Simulation summary

Compound & System & Method & Remark & Result \\
\hline
(110) face of silicon capped with hydrogen atoms & reaction SnH4(g) + H* → SnH3* + H2(g) (exchange with a surface group; the molecule's Sn atom gives one of its own H atoms to the leaving group, and takes the surface's) at a surface Si atom, 1.25 nm² surface cell & transition-state theory on ωB97M-V//r2SCAN+rVV10 & not checked against measurements & log10 of the reaction rate per free site in s⁻¹ from the gas at 1 Torr and 400 °C -10.7; log10 of the reaction rate per free site in s⁻¹ from the gas at 1 Torr and 600 °C -7.1; log10 of the reaction rate per free site in s⁻¹ from the gas at 1 Torr and 800 °C -4.8; log10 of the reaction rate per free site in s⁻¹ from the gas at 1 Torr and 1000 °C -3.3; log10 of the surface reaction rate constant in s⁻¹, starting from the adsorbed state, at 400 °C -2.9 \\
amorphous SiO$_2$ with a surface F coverage of 4.1 nm⁻² & etch step (*O)2SiF2 + HCl(g) → (*O)SiClF2 + *OH (HCl breaking the Si-O back bond), at the Si atom initially bonded to two F (1.56, 1.58 Å) and two O (1.60, 1.61 Å), 1.61 Å bond cleaved, 1.45 nm² surface cell & transition-state theory on rev-vdW-DF2//r2SCAN+rVV10 & r2SCAN+rVV10 missed its lab check on barriers; one patch of a glass that a learned potential made; one site of one small amorphous model; the surface is metastable, as it has a lower form & log10 of the reaction rate per free site in s⁻¹ from the gas phase at 1 Torr and 25 °C -17.4; log10 of the reaction rate per free site in s⁻¹ from the gas phase at 1 Torr and 250 °C -9.0; log10 of the reaction rate per free site in s⁻¹ from the gas phase at 1 Torr and 600 °C -4.4; log10 k (k in s⁻¹, reaction from the adsorbed state, 25 °C) -12.4; log10 k (k in s⁻¹, reaction from the adsorbed state, 250 °C) -2.4; log10 k (k in s⁻¹, reaction from the adsorbed state, 600 °C) 2.8 \\